{"compound": "[TiO(C6H5O)(OH)3]2- (solvent: water)", "system": "distorted square pyramidal, singlet, ligand bound by 1 phenolic O; ligand, in any protonation state: phenolate", "method": "B3LYP-D4/C-PCM with no outer waters", "highest harmonic wavenumber [cm-1]": 3812}
{"compound": "aqueous [CdBr(H2O)5]⁺ ion", "system": "six-coordinate, distorted octahedral, singlet spin state", "method": "B3LYP-D4/C-PCM with no outer waters", "highest harmonic wavenumber [cm-1]": 3831}
{"compound": "aqueous [Ni(C3H4N2)2(OH)(H2O)3]⁺ ion", "system": "octahedral, triplet, ligand bound by 2 ring N, protonated at ring N ×2; ligand, in any protonation state: imidazole", "method": "B3LYP-D4/C-PCM with no outer waters", "highest harmonic wavenumber [cm-1]": 3832}
{"compound": "[Co(C3H4N2)(H2O)5]³⁺ complex in water", "system": "octahedral, singlet, ligand bound by 1 ring N, protonated at ring N; ligand, in any protonation state: imidazole", "method": "B3LYP-D4/C-PCM with no outer waters", "remark": "a species may have a lower form", "highest harmonic wavenumber [cm-1]": 3769}